| Formula | Symmetry | Case | Theory | Remark | Mean electron mass [m_e] |
|---|---|---|---|---|---|
| orthorhombic Li₃AgBi₄Zr₂O₈Se₄ | C222 | - | PBEsol | - | 0.23 |
| cubic NaBaSrO₆I | F4̄3m | - | r2SCAN | - | 0.50 |
| trigonal ScAl₂B₃N₆ | P31m | - | PBEsol | - | 0.82 |
| rhombohedral silicon phosphide (SiP) | R3m | - | HLE17 | - | 0.38 |
| tetragonal NaAlPo₂ | I4/mcm | - | PBEsol | - | 0.23 |
| AgBSe2 | P-1 | - | rVV10 | - | 0.23 |
| BaCa3Zn2N2Sb2 | Pm | - | r2SCAN | - | 0.82 |
| WTe2 | P-6m2 | sheet, 1 layer | vdW-DF-cx | - | 0.33 |
| CdBr2 | R-3m | sheet, 4 layers | r2SCAN+D3(BJ) | - | 0.30 |
| tetragonal Sr₂MoWO₈ | I4̄m2 | - | r2SCAN | - | 1.35 |
| tetragonal Pb₄GeSe₅ | I4 | - | PBEsol | - | 0.39 |
| rhombohedral Ga₄BP₅ | R3m | - | r2SCAN+SOC | - | 0.23 |
| Sr3ZnTaNbO9 | P3m1 | - | SCAN+rVV10 | - | 0.83 |
| triclinic Cd₄ZnSe₄S | P1 | - | PBEsol | - | 0.07 |
| monoclinic Al₃GaBP₅ | Cm | - | r2SCAN+D3(BJ) | - | 0.35 |
| rhombohedral ZrSHCl | R3m | two-dimensional crystal, 2 layers | GLLB-SC | - | 3.79 |
| orthorhombic NaH₃O₂ | Pbca | two-dimensional crystal, 2 layers | HISS | - | 0.81 |
| monoclinic Ag₄AlInGa₂S₈ | C2/m | - | SG4 | - | 0.19 |
| Mg3ZnSe4 | I-42m | - | PBEsol | - | 0.16 |
| trigonal arsenic triselenide (As₂Se₃) | P3̄m1 | two-dimensional crystal, 3 layers | HSE06+D3 | - | 0.10 |
| monoclinic Cd₅SeS₂Te₂ | Cm | - | r2SCAN | - | 0.10 |
| orthorhombic Cs₂K₂TeSe | Imma | - | SOGGA11 | doubtful: it relaxed to a cell whose proportions differ from the given one's by over 8% | 0.40 |
| cubic LaSc₃Al₄O₁₂ | Im3̄m | - | mBJ | - | 0.98 |
| monoclinic AlGa₇C₆ | Pm | - | PBEsol+D3(BJ) | doubtful | 0.22 |
| InAlTe3 | P21/c | - | PBEsol | - | 0.62 |
| rhombohedral Hf₃ZrSe₈ | R3̄m | - | r2SCAN+D3(BJ) | - | 0.40 |
| rhombohedral SbAt₃ | R3̄ | two-dimensional crystal, 1 layer | HSE06+D3(BJ) | - | 0.24 |
| rhombohedral Ga₃B₂NP₄ | R3m | - | HSE06 | - | 0.23 |
| monoclinic HfTi₃Pd₄In₂Sb₂ | C2 | - | PBEsol | doubtful | 1.04 |
| NaTl2AlF6 | Fm-3m | - | r2SCAN+rVV10 | - | 0.46 |
| trigonal magnesium iodide (MgI₂) | P3m1 | two-dimensional crystal, 2 layers | HSEsol | - | 0.38 |
| tetragonal Pb₄MgSeS₄ | I4/m | - | r2SCAN | - | 0.25 |